DFT results

DFT-LDA run on Ti2RuNiSi2 (R-3m) finished: heat of formation = -0.44 eV/atom
MACE-MPA-0+D3(BJ) (machine-learned potential) run on MgCdZnSe3 (P3m1) finished: cell volume per atom = 25.9 Å^3/atom
GGA-PBEsol run on Si7C4Ge3 (Imm2), -1.5% biaxial strain parallel to (001) finished: cell volume per atom = 13.8 Å^3/atom
DFT-LDA run on CdZnSn4O10 (Amm2), -1% biaxial strain parallel to (010) finished: cell volume per atom = 13.1 Å^3/atom
PBEsol+SOC run on hexagonal ReB2, uniaxially strained by -2% along [1-100] finished: mean density of states in a window of roughly ±0.2 eV centred on E_F = 0.224 states/eV per atom
PET-MAD-S 1.6 (machine-learned potential) run on CdHgS2 (P3m1), (10-10) plane strained biaxially by +2.4%, remaining dimensions unchanged finished: E(ε) − E(0) = 10.98 meV per atom, mean in-plane stress σ_∥ (positive = tensile) = 2.722 GPa
GGA-PBEsol run on MgBiSbSe4 (C2/m) (remark: doubtful: the differences between the cells may be largely numerical noise or rounding) finished: harmonic mean of the directional hole effective masses = 1.040 m0
HSE run on Cd2SeTe (R3m), +3% biaxial strain parallel to (0001) finished: calculated direct band gap = 0.999 eV
HSE06@PBE run on Al2InGaO6 (R3), P = 6 GPa finished: calculated bandgap energy = 5.18 eV
HSE06@PBE run on Hf2ZrSiO8 (Cm) finished: calculated bandgap energy = 5.53 eV
GGA-PBE run on NbRuB (P-62m), uniaxially strained by -3% along [11-20] finished: mean density of states in a window of roughly ±0.2 eV centred on E_F = 0.622 states/eV per atom, tension-positive uniaxial stress = -10.60 GPa
r²SCAN run on ZrGeO4 (I-4m2), at 8 GPa finished: harmonic mean of the directional hole effective masses = 4.359 m0